crystal, space group, theory, result
Sc4BiSb3, I4/mmm, r2SCAN+rVV10, average Bader charge of Sc 1.57 e; average Bader charge of Bi -1.49 e; average Bader charge of Sb -1.60 e
BaMgGe2, #62, DFT-r2SCAN, average Bader charge of Ba 1.18 e; average Bader charge of Mg 1.50 e; average Bader charge of Ge -1.34 e